First-principles data

At the r2SCAN+U level, Sr6Mn3RuO14 (Amm2) shows a states at the Fermi level per eV per atom of its element (Sr 4d) of 0.002, a states at the Fermi level per eV per atom of its element (Mn 3d) of 0.34, a states at the Fermi level per eV per atom of its element (Ru 4d) of 0.13 and a states at the Fermi level per eV per atom of its element (O 2p) of 0.041.